According to ωB97M-V//ωB97X-D3(BJ) (ωB97X-V for some structures), the gas-phase ligand exchange WH(O)Cl3 + SiH4 → WH2(O)Cl2 + SiH3Cl has a transmission coefficient κ (Eckart tunneling, highest TS, 100 °C) of 1, a transmission coefficient κ (Eckart tunneling, highest TS, 200 °C) of 1, a transmission coefficient κ (Eckart tunneling, highest TS, 300 °C) of 1 and a transmission coefficient κ (Eckart tunneling, highest TS, 400 °C) of 1.
At the ωB97M-V//ωB97X-D3(BJ) level, the gas-phase oxygen transfer Ir(CH2CHCH2)(CO)2 + N2O → IrO(CH2CHCH2)(CO)2 + N2 shows a transmission coefficient κ (Eckart tunneling, highest TS, 100 °C) of 1.4, a transmission coefficient κ (Eckart tunneling, highest TS, 200 °C) of 1.2, a transmission coefficient κ (Eckart tunneling, highest TS, 300 °C) of 1.2 and a transmission coefficient κ (Eckart tunneling, highest TS, 400 °C) of 1.1.
According to ωB97M-V//ωB97X-D3(BJ), the vapor-phase ligand metathesis of Sn(CH3)Cl3 with Al(CH3)3 giving Sn(CH3)2Cl2 and Al(CH3)2Cl has a transmission coefficient κ (Eckart tunneling, highest TS, 100 °C) of 1, a transmission coefficient κ (Eckart tunneling, highest TS, 200 °C) of 1, a transmission coefficient κ (Eckart tunneling, highest TS, 300 °C) of 1 and a transmission coefficient κ (Eckart tunneling, highest TS, 400 °C) of 1.
According to ωB97M-V//ωB97X-D3(BJ), the gas-phase abstraction pathway from WOF4 + SiH3 to WOF3 + SiH3F has a transmission coefficient κ (Eckart tunneling, highest TS, 100 °C) of 1, a transmission coefficient κ (Eckart tunneling, highest TS, 200 °C) of 1, a transmission coefficient κ (Eckart tunneling, highest TS, 300 °C) of 1 and a transmission coefficient κ (Eckart tunneling, highest TS, 400 °C) of 1.
According to ωB97M-V//ωB97X-D3(BJ), the homogeneous gas-phase protolytic reaction between Sn(CH3)4 and CH3OH producing Sn(CH3O)(CH3)3 and CH4 has a transmission coefficient κ (Eckart tunneling, highest TS, 100 °C) of 3.2, a transmission coefficient κ (Eckart tunneling, highest TS, 200 °C) of 2, a transmission coefficient κ (Eckart tunneling, highest TS, 300 °C) of 1.6 and a transmission coefficient κ (Eckart tunneling, highest TS, 400 °C) of 1.4.
According to ωB97M-V//ωB97X-D3(BJ), the homogeneous gas-phase protolytic reaction between Nb(CH3)3Cl2 and CH3OH producing Nb(CH3O)(CH3)3Cl and HCl has a transmission coefficient κ (Eckart tunneling, highest TS, 100 °C) of 1.4, a transmission coefficient κ (Eckart tunneling, highest TS, 200 °C) of 1.2, a transmission coefficient κ (Eckart tunneling, highest TS, 300 °C) of 1.2 and a transmission coefficient κ (Eckart tunneling, highest TS, 400 °C) of 1.1.
At the ωB97M-V//ωB97X-D3(BJ) level, the vapor-phase ligand metathesis of MoBr4 with SiCl4 giving MoBr3Cl and SiBrCl3 shows a transmission coefficient κ (Eckart tunneling, highest TS, 100 °C) of 1, a transmission coefficient κ (Eckart tunneling, highest TS, 200 °C) of 1, a transmission coefficient κ (Eckart tunneling, highest TS, 300 °C) of 1 and a transmission coefficient κ (Eckart tunneling, highest TS, 400 °C) of 1.
At the ωB97M-V//ωB97X-D3(BJ) level, the gas-phase silylation Pt(acac)2 + SiHCl3 = Pt(SiCl3)(acac) + Hacac (Hacac: acetylacetone (enol), acac: acetylacetonate) shows a transmission coefficient κ (Eckart tunneling, highest TS, 100 °C) of 1, a transmission coefficient κ (Eckart tunneling, highest TS, 200 °C) of 1, a transmission coefficient κ (Eckart tunneling, highest TS, 300 °C) of 1 and a transmission coefficient κ (Eckart tunneling, highest TS, 400 °C) of 1.
At the ωB97M-V//ωB97X-D3(BJ) level, the homogeneous gas-phase protolytic reaction between BH2CH3 and H2 producing BH3 and CH4 shows a transmission coefficient κ (Eckart tunneling, highest TS, 100 °C) of 2.5, a transmission coefficient κ (Eckart tunneling, highest TS, 200 °C) of 1.7, a transmission coefficient κ (Eckart tunneling, highest TS, 300 °C) of 1.4 and a transmission coefficient κ (Eckart tunneling, highest TS, 400 °C) of 1.3.
At the ωB97M-V//ωB97X-D3(BJ) level, the vapor-phase ligand metathesis of SnCl4 with SiH(CH3)3 giving SnHCl3 and SiCl(CH3)3 shows a transmission coefficient κ (Eckart tunneling, highest TS, 100 °C) of 1, a transmission coefficient κ (Eckart tunneling, highest TS, 200 °C) of 1, a transmission coefficient κ (Eckart tunneling, highest TS, 300 °C) of 1 and a transmission coefficient κ (Eckart tunneling, highest TS, 400 °C) of 1.
According to ωB97M-V//ωB97X-D3(BJ), the gas-phase reaction SiH3N(CH3)2 + H2O2 → SiH2(N(CH3)2)(OOH) + H2 has a transmission coefficient κ (Eckart tunneling, highest TS, 100 °C) of 2.9, a transmission coefficient κ (Eckart tunneling, highest TS, 200 °C) of 1.9, a transmission coefficient κ (Eckart tunneling, highest TS, 300 °C) of 1.5 and a transmission coefficient κ (Eckart tunneling, highest TS, 400 °C) of 1.3.
At the ωB97M-V//ωB97X-D3(BJ) level, the gas-phase activation of H2S by Rh(Me-amd)(CO)2 to give the oxidative addition product RhH(Me-amd)(SH)(CO)2 (Me-amd: N,N'-dimethylacetamidinate) shows a transmission coefficient κ (Eckart tunneling, highest TS, 100 °C) of 1.3, a transmission coefficient κ (Eckart tunneling, highest TS, 200 °C) of 1.2, a transmission coefficient κ (Eckart tunneling, highest TS, 300 °C) of 1.1 and a transmission coefficient κ (Eckart tunneling, highest TS, 400 °C) of 1.1.